Simulation summary

one CH4 molecule on freestanding h-BN monolayer with a 13-atom hole formed by removing the three rings about one B, its 9 dangling-bond rim atoms each capped by one H, in its physisorption well on the way in / r2SCAN+rVV10 / largest displacement of an atom of the sheet: 0.71 Å / net spin moment: 0.00 μB